DFT results

clean (001)-oriented slab of monoclinic HfO2, etch step Cl2(g) → Cl (on 1 Hf and 1 O) + Cl (on 2 Hf) (Cl2 breaking its Cl-Cl bond), 1.06 nm² supercell | RPBE//r2SCAN+rVV10 (remark: not checked against measurements; a barrierless path may exist; a higher saddle may lie on the way; the saddle covers only a later part of the step; the saddle covers only part of the step; the saddle may be that of another motion; the surface is metastable, as it has a lower form) | E_a,rev 0.20 eV
otherwise clean Si(001)-2×1 with an in-plane strain of −3.0%, reaction SiH2* → SiH* + H* (decomposition of an adsorbed fragment; the group's H moves to a surface Si atom that is bonded to its site) bridging neighbouring atoms of two dimers in one row (Si and Si), 2.22 nm² supercell | rev-vdW-DF2//r2SCAN+rVV10 (remark: r2SCAN+rVV10 missed its lab check on barriers; a spin crossing wasn't calculated; a state with two lone dangling bonds may have a lower, spin-polarized form; its electronic state is in doubt) | reverse reaction barrier 0.64 eV
•Si≡C3 defect near the Al2O3/4H-SiC(0001) interface, 0.8 Å into the 4H-SiC from interface 1, the Si face, (0001), of 4H-SiC against Al2O3, total charge 0, reaction: Si• + H2O → Si-OH + H | HSE06 (remark: one path at one site in one model; an end point may not be fully relaxed; more than one step, with one saddle converged; the path dips below its end; not checked against measurements) | activation energy of the reverse reaction 0.65 eV
O vacancy near the interface of monoclinic HfO2(001) on amorphous SiO2, 1.5 Å into the monoclinic HfO2 from interface 1, total charge 0, reaction: the O vacancy + H2 → 2 H on its cations | HISS (remark: one path at one site in one model; the H2 is bound to the site; not checked against measurements) | activation energy of the reverse reaction 1.51 eV
a Si dangling bond (backed by three Si) near the interface of HfO2 on Si(001), 0.7 Å into the Si from interface 2, the lower (001) face of Si against HfO2, total charge 0, reaction: Si-H → bare Si + H in a nearby bond | HSE06 (remark: one path at one site in one model; the atom ends bonded to another, not bare; the products have a lower arrangement; this method missed its lab check) | activation energy of the reverse reaction 0.54 eV | reaction energy ΔE_r (E_FS − E_IS) 1.35 eV
DB_Si (Ge2O back-bond configuration) near the Si0.75Ge0.25(001)/SiO2/HfO2 interface (Si0.75Ge0.25 at the in-plane lattice constant of Si), 0.4 Å into the Si0.75Ge0.25 from interface 4, the lower (001) face of Si0.75Ge0.25 against SiO2, total charge +1, reaction: Si-H → bare Si + H in a nearby bond | r2SCAN (remark: one path at one site in one model; the bonds that change differ from those named; the same calculation in HSE06 missed its lab check) | activation energy of the reverse reaction 1.08 eV
F/α-cristobalite SiO2(101) at a coverage of 4.9 nm⁻², etch step (*O)2SiF2 + ClF3(g) → (*O)SiF3 + *OClF2 (ClF3 breaking the Si-O back bond; once the site has reacted with 1 HF), cell area 1.63 nm² | HSE06-D3(BJ)//r2SCAN+rVV10 with a CCSD(T) cluster correction (remark: r2SCAN+rVV10 missed its lab check on barriers; a lower path may exist; other bonds change too) | activation energy of the reverse reaction 0.87 eV
near-interface Si dangling bond with three Si neighbours in HfO2/SiO2/Si(001), 0.4 Å into the Si from interface 1, the upper (001) face of Si against SiO2, total charge +1, reaction: Si-H + H on an anion → bare Si + H2 | r2SCAN (remark: one path at one site in one model; the products have a lower arrangement; the same calculation in HSE06 missed its lab check) | activation energy of the reverse reaction 0.84 eV
model 2 of the a-SiO2/a-InGaZnO4 interface with a nearby oxygen vacancy, 2.3 Å into the amorphous InGaZnO4 from interface 1, total charge +1, reaction: H in the O vacancy → the vacancy + H on a nearby anion | r2SCAN (remark: one path at one site in one model; may include a change elsewhere in the stack; the products have a lower arrangement; the end differs between HSE06 and r2SCAN; not checked against measurements) | activation energy of the reverse reaction 1.52 eV | reaction energy ΔE_r (E_FS − E_IS) -0.13 eV
O vacancy in the vicinity of the a-InGa3Zn2O8/a-HfO2 interface, 0.2 Å into the amorphous HfO2 from interface 1, total charge +2, reaction: H in the O vacancy + H on a nearby anion → the vacancy + H2 | r2SCAN (remark: one path at one site in one model; the products have a lower arrangement; not checked against measurements) | activation energy of the reverse reaction 0.36 eV
an N dangling bond (backed by two Si) near the interface of Si2N2O on Si(001), 0.9 Å into the amorphous Si2N2O from interface 1, total charge 0, reaction: N-H → bare N + H in a nearby bond | HSE06 (remark: one path at one site in one model; the atom ends bonded to another, not bare; the bonds that change differ from those named; not checked against measurements) | activation energy of the reverse reaction 2.06 eV | reaction energy ΔE_r (E_FS − E_IS) 0.55 eV
V_O near the orthorhombic Hf0.5Zr0.5O2(100)/amorphous Al2O3 interface, 0.0 Å into the amorphous Al2O3 from interface 1, total charge 0, reaction: among the atoms of the O vacancy + H2, a step that breaks Al-H and Al-H and forms Zr-H and Hf-H | r2SCAN+rVV10 (remark: one path at one site in one model; a more direct path may be much lower; a higher saddle may be missing; more than one step, with one saddle converged; the products have a lower arrangement; not checked against measurements) | activation energy of the reverse reaction 0.92 eV
nitrogen vacancy (V_N) in the vicinity of the Al2O3/GaN(0001) interface, 0.9 Å into the GaN from interface 2, the N face, (000-1), of GaN against Al2O3, total charge +2, reaction: H in the N vacancy → the vacancy + H on a nearby anion | HISS (remark: one path at one site in one model; the products have a lower arrangement; not checked against measurements) | activation energy of the reverse reaction 0.46 eV | reaction energy ΔE_r (E_FS − E_IS) 1.71 eV
trivalent germanium center back-bonded to three silicon atoms near the SiO2/Si0.75Ge0.25(001) interface (relaxed Si0.75Ge0.25), 0.5 Å into the Si0.75Ge0.25 from interface 2, total charge 0, reaction: Ge• + H2 → Ge-H + H | HISS (remark: one path at one site in one model; the end is hardly a minimum; the same calculation in HSE06 missed its lab check) | activation energy of the reverse reaction 0.02 eV | reaction energy ΔE_r (E_FS − E_IS) 1.32 eV
Si0.5Ge0.5(100)-2×1 with one Cl saturating the dangling bond of each dimer atom, etch step (*Ge)SiCl3 → *GeCl + SiCl2(g) (SiCl2 leaving; once the site has reacted with 2 Cl2), at the Si that starts bonded to Cl at 2.07, Cl at 2.07, Cl at 2.08, Cl at 2.69 and Ge at 2.55 Å, whose 2.07 Å bond breaks, whose 2.55 Å bond breaks, 1.22 nm² cell | rev-vdW-DF2//r2SCAN+rVV10 (remark: r2SCAN+rVV10 missed its lab check on barriers; includes the strain of a crowded layer; may include the relief of strain in an etched pit; one random arrangement of the alloy; other bonds change too) | reverse barrier from the adsorbed products 0.31 eV
near-interface regular Zn–O bond, a-Al2O3 on a-In3GaZn2O8, 0.6 Å into the amorphous In3GaZn2O8 from interface 2, total charge 0, reaction: Zn-O + H2 → Zn-H + H-O | r2SCAN (remark: one path at one site in one model; may include a change elsewhere in the stack; not checked against measurements) | activation energy of the reverse reaction 1.03 eV
bare a-InGaZnO4 slab, etch step *In + *OH + HBr(g) → *In-Br + H2O(g) (HBr turning OH into H2O, with its Br going to In; once the site has reacted with 1 HBr), 1.16 nm² supercell | rev-vdW-DF2//r2SCAN+rVV10 (remark: not checked against measurements; one patch of a glass that a learned potential made; other bonds change too; the reference surface relaxed to a lower form) | reverse barrier from the adsorbed products 1.24 eV | highest overall barrier between any state and a later state, with the desorption step counted 1.18 eV
beta-Si3N4 (0001) surface, 6.0 NH2/nm² + 6.0 NH/nm², reaction N-SiH2Cl* + N2H4 → N-SiH2(NHNH2)* + HCl (co-reactant's ligand exchange; following N-H* + SiH2Cl2 → N-SiH2Cl* + HCl; the grafted Si is bonded to one NH of the surface), 1.50 nm² supercell | ωB97M-V//r2SCAN+rVV10 (remark: r2SCAN+rVV10 missed its lab check on barriers; other bonds change too) | reverse barrier from the adsorbed products 0.60 eV | energetic span δE, max(E_j − E_i) with state j after state i, desorption included 0.95 eV
an As dangling bond (backed by one Al, one Ga and one In) near the interface of Al2O3 on As-terminated In0.5Ga0.5As(001), 1.0 Å into the In0.5Ga0.5As from interface 2, the lower As-terminated (001) face of In0.5Ga0.5As against Al2O3, total charge 0, reaction: As-H + H2O → As-OH + H2 | HISS (remark: one path at one site in one model; an end point may not be fully relaxed; more than one step, with one saddle converged; not checked against measurements) | activation energy of the reverse reaction 0.03 eV
N3≡Ga• dangling bond near the HfO2/GaN(0001) interface, 0.7 Å into the GaN from interface 1, the Ga face, (0001), of GaN against HfO2, total charge 0, reaction: Ga• + H2 → Ga-H + H | r2SCAN (remark: one path at one site in one model; the end was held apart, and is no minimum; the released atom ends up bonded, not free; a doubtful saddle; no saddle lies above both ends; not checked against measurements) | activation energy of the reverse reaction 0.00 eV
N dangling bond (back-bonded to two Si) near the nitrided SiO2/Si(001) interface, 1.9 Å into the amorphous SiO2 from interface 2, total charge -1, reaction: N-H → bare N + H in a nearby bond | HSE06 (remark: one path at one site in one model; the products have a lower arrangement; not checked against measurements) | activation energy of the reverse reaction 0.17 eV
regular Al-O bond near the interface of Al2O3 on Ga-terminated GaAs(001), 1.2 Å into the amorphous Al2O3 from interface 1, the upper cation-terminated (001) face of GaAs against Al2O3, total charge 0, reaction: Al-O + HF → Al-F + H-O | HISS (remark: one path at one site in one model; the bonds that change differ from those named; may include a change elsewhere in the stack; not checked against measurements) | activation energy of the reverse reaction 1.78 eV
a Ga dangling bond (backed by three N) near the interface of Si3N4 on the polar faces of Al0.25Ga0.75N, 0.6 Å into the Al0.25Ga0.75N from interface 1, the metal face, (0001), of Al0.25Ga0.75N against Si3N4, total charge 0, reaction: Ga-H + HF → Ga-F + H2 | RPBE (remark: one path at one site in one model; the bonds that change differ from those named; a doubtful saddle; no saddle lies above both ends; not checked against measurements) | activation energy of the reverse reaction 2.48 eV
a C dangling bond (backed by three Si) near the interface of SiO2 on the polar faces of 4H-SiC, 0.8 Å into the 4H-SiC from interface 2, the C face, (000-1), of 4H-SiC against SiO2, total charge 0, reaction: C• + H2 → C-H + H | r2SCAN+rVV10 (remark: one path at one site in one model; the products have a lower arrangement; the same calculation in HSE06 missed its lab check) | activation energy of the reverse reaction 0.11 eV | reaction energy ΔE_r (E_FS − E_IS) 0.04 eV